Calculated properties

- HfAg2 [P4/nmm]: DFT-LDA ΔHf -0.08 eV/atom
- Cd3HgTe4 [Pm]: DFT-LDA (remark: doubtful: it includes the strain energy of another functional's geometry) ΔHf -0.28 eV/atom
- SrZnSO5 [C2/c]: DFT (PBEsol) ΔHf -1.56 eV/atom
- monoclinic Cu2ZnSnSe3Te [Cm, No. 8]: DFT (PBEsol) ΔHf -0.30 eV/atom
- Sc4GeSe2S [P2/m]: DFT (PBEsol) ΔHf -1.61 eV/atom
- tetragonal Cu2PSe4 [I-42m, No. 121]: r2SCAN meta-GGA ΔHf -0.18 eV/atom
- Ag2AuCu2 [Cm]: DFT (PBEsol) ΔHf 0.04 eV/atom
- trigonal ordered CGe0.5Si4.5 [P3m1, No. 156]: HSE06 hybrid DFT ΔHf 0.32 eV/atom
- hexagonal BaAl5 [P6/mmm, No. 191]: PET-OMat-S (machine-learned potential) ΔHf -0.12 eV/atom
- tetragonal Rb2ZnCl4 [I4/mmm, No. 139]: r2SCAN meta-GGA ΔHf -1.89 eV/atom
- orthorhombic CaMn2NAs [Cmcm, No. 63]: r2SCAN meta-GGA (remark: not the ground state; doubtful: it relaxed to a cell whose proportions differ from the given one's by over 8%) ΔHf -0.70 eV/atom
- tetragonal K2AsF5 [I4mm, No. 107]: DFT (PBEsol) ΔHf -2.48 eV/atom
- orthorhombic ZrTiPbS2 [Cmcm, No. 63]: HSE06 hybrid DFT ΔHf -0.74 eV/atom
- tetragonal Cs2TiBr5I [I4mm, No. 107]: PET-MAD-S 1.6 (machine-learned potential) ΔHf -1.82 eV/atom
- tetragonal Pt3Cd [P4/mmm, No. 123]: HSE06 hybrid DFT ΔHf -0.22 eV/atom
- InSbS [P21/m]: vdW-DF2 ΔHf -0.42 eV/atom
- cubic NaAuTe [F-43m, No. 216]: optB88-vdW ΔHf -0.49 eV/atom
- NbW2TiC4 [Cmm2]: HSE06 hybrid DFT ΔHf -0.14 eV/atom
- monoclinic Ta2W2CN3 [Pm, No. 6]: r2SCAN meta-GGA ΔHf -0.76 eV/atom
- rhombohedral Zr2IrCo3 [R-3m, No. 166]: RPA@r²SCAN ΔHf -0.44 eV/atom
- cubic Lu6Al2O [Fm-3m, No. 225]: vdW-DF-cx (remark: doubtful: it includes the strain energy of another functional's geometry) ΔHf -0.84 eV/atom
- monoclinic Ga3BiSe4Te2 [Cm, No. 8]: HSE06 hybrid DFT (remark: doubtful: it includes the strain energy of another functional's geometry) ΔHf -0.43 eV/atom
- trigonal ScCuSe2 [P-3m1, No. 164]: r2SCAN meta-GGA ΔHf -1.23 eV/atom
- monoclinic YInSe3 [P21/m, No. 11]: HSE06 hybrid DFT (remark: doubtful: it includes the strain energy of another functional's geometry) ΔHf -1.38 eV/atom
- RbCu3S2 [C2/m]: HSE06 hybrid DFT ΔHf -0.60 eV/atom
- trigonal In4N3P [P3m1, No. 156]: r2SCAN meta-GGA ΔHf -0.03 eV/atom
- monoclinic InGa2AlN2Sb2 [Pm, No. 6]: r²SCAN+SOC ΔHf -0.12 eV/atom
- rhombohedral InSbSe2 [R-3m, No. 166]: PET-OMat-S (machine-learned potential) ΔHf -0.31 eV/atom
- orthorhombic ordered Ti0.5Zr0.5Ni [Amm2, No. 38]: revTPSS (remark: doubtful: it includes the strain energy of another functional's geometry) ΔHf -0.37 eV/atom
- trigonal RbCdIrCl6 [P312, No. 149]: DFT (PBEsol) ΔHf -1.11 eV/atom
- Zn3CdAs4O14 [P1]: HSE06 hybrid DFT ΔHf -1.38 eV/atom
- monoclinic CsHSe3 [P21, No. 4]: r2SCAN meta-GGA ΔHf -0.50 eV/atom